compound; case; theory; remark; result
amorphous TiO2 with 4.1 OH per nm²; reaction O-H* + HfCp2Me2 → O-Hf(C5H5)2Me* + CH4 (HfCp2Me2 = bis(cyclopentadienyl)dimethylhafnium), 1.46 nm² cell; r²SCAN+rVV10; "not checked against measurements; one patch of a glass that a learned potential made"; "energy of the adsorbed products relative to the separated reactants -3.10 eV; ΔE_rxn (separated reactants → separated products) -2.82 eV; desorption energy of the gaseous by-product 0.27 eV"
the reaction AlCl2* → AlCl* + Cl* on Al-terminated θ-CuAl2(001); -; RPBE//rev-vdW-DF2; this method puts whole depositions too far uphill; reaction energy with each species adsorbed separately 0.28 eV
*CH3C(CH2)CH3 → *CH3C(CH)CH3 + *H on Al3Ti(110) (Al-terminated); -; RPBE//rev-vdW-DF2; not checked against measurements; reaction energy with each species adsorbed separately 0.52 eV
B–N bond cleavage in adsorbed BN on Rh(211), leaving B* and N*; -; RPBE//rev-vdW-DF2; not checked against measurements; reaction energy with each species adsorbed separately 0.03 eV
Ru(cyclo-CCHCHCHCHCH)* → Ru* + cyclo-CCHCHCHCHCH* on Ru(10-11); -; r²SCAN+rVV10//rev-vdW-DF2; this method puts whole depositions too far uphill; reaction energy with each species adsorbed separately -0.13 eV
surface reaction SiIOC(CH3)(CHC(CH3)(O))(ads) → acac(ads) + SiI(ads) on MnP-type RhSi(011) with Si termination (lattice parameters b < a < c); acac: acetylacetonate; rev-vdW-DF2; not checked against measurements; reaction energy with each species adsorbed separately 0.97 eV
SiH3SiH2SiH2(ads) → SiH3SiH2(ads) + SiH2(ads) on ScSi(010) (Sc/Si termination, cell axes c < a < b); -; r²SCAN+rVV10//rev-vdW-DF2; "not checked against measurements; the program warned about an electronic state"; reaction energy with each species adsorbed separately -0.47 eV
*CH3CH → *CH3C + *H on NiSi2(111) (Si-terminated); -; optB88-vdW//rev-vdW-DF2; not checked against measurements; reaction energy with each species adsorbed separately 0.49 eV
the reaction CNH2* → NH2* + C* on Si-terminated Mo3Si(110); -; optB88-vdW//rev-vdW-DF2; not checked against measurements; reaction energy with each species adsorbed separately 0.06 eV
the reaction SiHCH2CHCH2* → CH2CHCH2* + SiH* on Si-terminated CoSi2(111); -; r²SCAN+rVV10//rev-vdW-DF2; not checked against measurements; reaction energy with each species adsorbed separately -0.32 eV
reaction CH3CH2CH2CH3* → CH3CH2CH2CH2* + H* on Si-terminated ZrSi2(021) (axes c < a < b); -; rev-vdW-DF2; not checked against measurements; reaction energy with each species adsorbed separately -0.77 eV
low-density amorphous SiO2; reaction Si-O + HF → Si-F + H-O of one molecule with one Si-O bond, attack at the Si of one SiO4 unit, 1.63 Å bond picked for low final-state energy, leaving O shared by 2 Si with a bridging angle of 160°; rev-vdW-DF2 on r²SCAN+rVV10 geometries; "the same calculation in r2SCAN+rVV10 missed its lab check on reaction energies; the glass is a bond-switching model"; reaction energy relative to the gas-phase molecule and the pristine glass (negative = exothermic) -0.69 eV
surface reaction Al(CH3CH(CH2)CH3)3I(ads) → Al(CH3CH(CH2)CH3)3(ads) + I(ads) on aluminum-terminated γ-TiAl(110); -; rev-vdW-DF2; this method puts whole depositions too far uphill; reaction energy with each species adsorbed separately 0.02 eV
amorphous HfSiO4; reaction Hf-O + H2 → Hf-H + H-O of one molecule with one Hf-O bond, lowest found in a search over such bonds; PBE0-D3(BJ) on r²SCAN+rVV10 geometries; "the same calculation in r2SCAN+rVV10 missed its lab check on reaction energies; a learned potential made the glass; the search is unsure in glasses with a metal; the attacked bond doesn't fully break"; reaction energy relative to the gas-phase molecule and the pristine glass (negative = exothermic) 0.08 eV
reaction Mo(N(CH3)2)4(NH2)* → Mo(HN(CH3)2)(N(CH3)2)3(NH)* on Mo/N-terminated β-Mo2N(001); -; rev-vdW-DF2; this method puts whole depositions too far uphill; reaction energy with each species adsorbed separately -0.38 eV
elementary step hfac* + N2H4* → H(hfac)* + NH2NH* over Ir(111); Hhfac: hexafluoroacetylacetone (enol), hfac: hexafluoroacetylacetonate; r²SCAN+rVV10//rev-vdW-DF2; not checked against measurements; reaction energy with each species adsorbed separately -0.37 eV